Calculated properties

| formula | case | method | result |
|---|---|---|---|
| TS of the ligand exchange PtCl₂(CO)₂(g) + GeH₄(g) → PtHCl(CO)₂(g) + GeH₃Cl(g) | step 1 of 2 on the singlet surface | ωB97X-D3(BJ) | Ge-Cl distance (bond that the reaction forms) 3.33 Å; Ge-Cl Mayer bond order (bond that the reaction forms) 0.00 |
| GeCl(OCH₃)₃ + CH₃OH → Ge(OCH₃)₄ + HCl (gas-phase protonolysis) | - | ωB97X-D3(BJ) | Ge-Cl distance (reacting bond in the first reactant) 2.15 Å; Ge-Cl Mayer bond order (reacting bond in the first reactant) 1.03; Hirshfeld charge on the Ge in the first reactant 0.59 e; H-O distance (reacting bond in the second reactant) 0.96 Å; H-O Mayer bond order (reacting bond in the second reactant) 0.98 |
| TS of the ligand exchange GeH₃Cl(g) + BH₃(g) → GeH₄(g) + BH₂Cl(g) | on the singlet potential energy surface | ωB97X-D3(BJ) | Ge-Cl distance (breaking bond) 2.43 Å; Ge-Cl Mayer bond order (breaking bond) 0.49; B-H distance (breaking bond) 1.25 Å; B-H Mayer bond order (breaking bond) 0.69; Ge-H distance (forming bond) 1.96 Å; Ge-H Mayer bond order (forming bond) 0.25 |